formula  space group  case  functional  remark  result
(112̄0)-oriented ordered In₀.₅Ga₀.₅As₀.₅Sb₀.₅ surface  R3m  d_slab = 8.8 Å  PBE  -  specific surface energy 0.43 J/m²
ordered Hf₀.₅Zr₀.₂₅Ti₀.₂₅O₂  I4̄2m  La atom occupying a Zr lattice site, 1/4 substitution  PBEsol+U  -  calculated largest energy gap near the Fermi level 3.644 eV; calculated highest occupied to lowest unoccupied eigenvalue gap 0.000 eV
(101̄0)-oriented CoIr surface  P6₃/mmc  d_slab = 4.6 Å  PBE  not the ground state  degree of spin polarisation around E_F -23.25 %; largest single-site spin moment (m_max) 1.806 μB
tetra-auricupride (AuCu)  -  Ni atom occupying a Cu lattice site, 1/16 substitution  PET-OMat-S (machine-learned potential)  -  substitution energy 0.29 eV